{"compound": "Sc2Hf3ZrC3N3", "space_group": "Pmma", "method": "r²SCAN", "net magnetic moment μ [μB/atom]": 0.00}
{"compound": "Cs2GaTaSe4S", "space_group": "C2/m", "method": "r2SCAN+rVV10", "net magnetic moment μ [μB/atom]": 0.00}
{"compound": "BiCuF8", "space_group": "C2/m", "method": "HSE06+D3", "net magnetic moment μ [μB/atom]": 0.00}
{"compound": "RbSr2NCl2", "space_group": "P-3m1", "method": "r2SCAN+rVV10", "net magnetic moment μ [μB/atom]": 0.00}
{"compound": "Zr3Ta3N", "space_group": "Fd-3m", "method": "r²SCAN", "net magnetic moment μ [μB/atom]": 0.00}
{"compound": "Ba3Ag2O5", "space_group": "Pbca", "method": "HSE06", "net magnetic moment μ [μB/atom]": 0.00}
{"compound": "Ti4Al3Si", "space_group": "Pmma", "method": "r²SCAN", "net magnetic moment μ [μB/atom]": 0.00}
{"compound": "Mo5O12", "space_group": "Ia-3d", "method": "r2SCAN+U", "net magnetic moment μ [μB/atom]": 0.00}